* SrMg(SO4)2 [R-3]: DFT-r2SCAN one-dimensional rms displacement of Sr atoms at 0 K 0.046 Å, one-dimensional rms displacement of Mg atoms at 0 K 0.052 Å, one-dimensional rms displacement of S atoms at 0 K 0.041 Å, one-dimensional rms displacement of O atoms at 0 K 0.060 Å